We ran r2SCAN meta-GGA on W on Al's site in GaAl7N8 (space group Cm) (an ordered alloy, on the 4b site with 4 N neighbours at a mean 1.89 Å) (remark: the spin is unsure) and found that its N_unpaired (q = +3) is 0.0, its N_unpaired (q = +2) is 1, its N_unpaired (q = +1) is 2, its local magnetic moment on the W atom in charge state +2, within its PAW sphere is 0.78 μB and its local magnetic moment on the W atom in charge state +1, within its PAW sphere is 1.58 μB.
When Sb on Cd's site in zinc-blende CdS (space group F-43m) is calculated with r2SCAN meta-GGA, the N_unpaired (q = +3) is 0.0, the N_unpaired (q = +2) is 1, the N_unpaired (q = +1) is 0.0 and the local magnetic moment on the Sb atom in charge state +2, within its PAW sphere is 0.12 μB.
We ran r2SCAN meta-GGA on C at an interstitial site (Cᵢ) in m-ZrO₂ (remark: the spin is unsure; a lower state may be missing) and found that its N_unpaired (q = +4) is 0.0, its N_unpaired (q = +2) is 0.0, its N_unpaired (q = +1) is 1, its N_unpaired (q = 0) is 0.0 and its local magnetic moment on the C atom in charge state +1, within its PAW sphere is 0.34 μB.
We ran r2SCAN meta-GGA on Zn on Ta's site in ferroelectric LiTaO3 (space group R3c) and found that its N_unpaired (q = -2) is 1 and its N_unpaired (q = -3) is 0.0.
When a Cr dopant on a Hf site (CrHf) in ordered Hf₀.₅Zr₀.₅O₂ (space group P1̄) (alloy with ordered site occupancies) is calculated with r2SCAN meta-GGA, the N_unpaired (q = +2) is 0.0, the N_unpaired (q = +1) is 1, the N_unpaired (q = 0) is 2, the N_unpaired (q = -1) is 3, the N_unpaired (q = -2) is 4 and the local magnetic moment on the Cr atom in charge state +1, within its PAW sphere is 1.13 μB.
We ran r2SCAN meta-GGA on Ta on Hf's site in monoclinic HfO2 (space group P21/c) (remark: the spin is unsure) and found that its N_unpaired (q = +1) is 0.0, its N_unpaired (q = 0) is 1, its N_unpaired (q = -1) is 2, its local magnetic moment on the Ta atom in charge state 0, within its PAW sphere is 0.66 μB and its local magnetic moment on the Ta atom in charge state -1, within its PAW sphere is 1.18 μB.